DFT results

V_O defect in the interface region of SiO₂ on GaN(11̄00), d = 0.7 Å from interface 2 into a-SiO₂, first shell 1 Ga / 1 Si / HSE06 (remark: one site in one model; not converged with the cell's size; this method missed its lab check) / (+2/0) charge transition level above the VBM of GaN 1.47 eV / CTL (+2/0) depth below the GaN CBM 1.74 eV / Fermi level above the amorphous SiO₂ VBM at which charge states +2 and 0 have equal formation energy 2.71 eV / trap level (+2/0) below EC of a-SiO₂ 4.76 eV
Ga vacancy near the interface of Al2O3 on GaN(0001), 1.6 Å into GaN from interface 2, N-polarity (0001̄) face of GaN touching Al₂O₃, 4 bonds to N / HISS (remark: one site in one model; a metastable level in HSE06; the defect moves or rebonds away from this site; the same calculation in HSE06 missed its lab check) / (+2/+1) charge transition level above the VBM of GaN 2.40 eV / (+2/0) charge transition level above the VBM of GaN 1.67 eV / (+1/0) charge transition level above the VBM of GaN 0.93 eV
N vacancy near the interface of Si₃N₄ on the polar faces of GaN, depth 5.3 Å in a-Si₃N₄ from interface 2 with the N face (0001̄) of GaN, site with 3 Si neighbours / r2SCAN (remark: one site in one model; a metastable level in HSE06; the glass itself may hold the carrier; includes a wider rearrangement of the stack; not converged with the cell's size; the same calculation in HSE06 missed its lab check) / (+3/+2) charge transition level above the VBM of GaN 1.40 eV
interstitial hydrogen close to the interface between pseudomorphic Al₀.₂₅Ga₀.₇₅N and GaN(0001), interface 1: Ga-face GaN(0001)/Al₀.₂₅Ga₀.₇₅N, 2.7 Å into GaN, coordination: 1 N (q = +1), 3 Ga (q = -1) / HISS (remark: one site in one model; a metastable level in HSE06; the same calculation in HSE06 missed its lab check) / (0/-1) charge transition level above the VBM of GaN 2.42 eV